First-principles data

B2 Mn1 [Pnma, No. 62], (100) slab by r2SCAN meta-GGA → work function 5.18 eV [lab value: B2 Mn1 (P6/mmm): work function 4.13 eV (298 K)]
B4 Be1 N4 O1 [R3m, No. 160] by HSEsol → computed Eg (direct) 9.01 eV, crystal density 3.47 g/cc, decomposition energy (negative if stable) 53 meV atom⁻¹
Bi2 S1 Se2 [R-3m, No. 166] by r²SCAN+rVV10 → computed Eg (direct) 0.59 eV
B6 O12 Sn1 Tl2 [R-3, No. 148] by DD-RSH-CAM → bandgap calculated with the DD-RSH-CAM functional 7.31 eV
eta-Hf3N2, (01-15) slab by r2SCAN meta-GGA → work function 3.26 eV
Ag1 Li2 S4 Sb1 [I-42m, No. 121], (101) slab by r2SCAN meta-GGA → E_surf 0.35 J/m2
Li3GaF6 [Ia-3] by r²SCAN+rVV10 → E_form -3.11 eV per atom
P2 Pb2 S6 [P21/c, No. 14] by r2SCAN meta-GGA → cell volume per atom 23.9 Å³ per atom
Al3 Au3 Co2 [P4/mmm, No. 123], (001) slab by r2SCAN meta-GGA → E_surf 1.02 J/m2
Cu1 Se2 Zn1 [R3m, No. 160] by optB86b-vdW → cell volume per atom 21.6 Å³ per atom
As2 Be16 Cs1 Ni30 [P4/mmm, No. 123] by r2SCAN meta-GGA → crystal density 7.13 g/cc, decomposition energy (negative if stable) 28 meV atom⁻¹, cohesion energy 4.54 eV per atom, DOS(EF) 0.77 per eV per atom
BeCO3 [P4122], (114) surface by r²SCAN+rVV10 → semi-local DFT ionization potential (IP) 9.60 eV, electron affinity at the semilocal level 2.77 eV
Cu4CdZnGe2O8 [Pbcm] by r2SCAN meta-GGA (remark: no self-trapped carrier was found) → electron self-trapping energy 0.00 eV
K1 S4 Th2 [P21/m, No. 11] by r2SCAN meta-GGA → computed bandgap energy 0.00 eV
ordered CdSiSb0.5As1.5 [P2221, No. 17] by r²SCAN+rVV10 → crystal density 5.18 g/cc, decomposition energy (negative if stable) 36 meV atom⁻¹, cohesion energy 3.15 eV per atom
Sb1 Te3 Tm2 [P-4m2, No. 115] by r²SCAN+rVV10 → crystal density 8.45 g/cc, decomposition energy (negative if stable) 102 meV atom⁻¹, DOS(EF) 0.13 per eV per atom
Ca2 Sb1 [I4/mmm, No. 139] by HSE06 hybrid DFT → computed Eg (direct) 0.62 eV, computed band gap with SOC 0.43 eV
Li1 Mg1 Na1 Sb1 Se4 Tl1 [R3m, No. 160], (10-17) slab by r²SCAN+rVV10 → E_surf 0.38 J/m2
N8 Ti4 Zr3 [R-3m, No. 166] by the RPA on the volume (on r²SCAN's orbitals) → volume in the random-phase approximation 11.08 Å³ per atom
NbMo6Se8 [P1] by GGA-PBEsol (remark: the magnetic order is undecided) → total magnetic moment per atom 0.00 μB/atom
Co1 Pr1 Si1 [P4/nmm, No. 129] by r2SCAN meta-GGA → E_form -0.63 eV per atom
As6 Ca1 O24 Th4 [I-4m2, No. 119] by r2SCAN meta-GGA → computed bandgap energy 4.11 eV
Al1 Gd1 S24 Sc22 Te12 [Pm, No. 6] by HSE06 hybrid DFT → computed bandgap energy 1.54 eV
Ba3Hf5O13 [I-4m2], (001) surface by r2SCAN meta-GGA → r2SCAN molecular adsorption energy of CH4 -0.31 eV